DFT results

formula  symmetry  method  volume per atom [Å^3/atom]
Ru₃OsTi₂Si₂  Pn3̄m  DFT-r2SCAN  13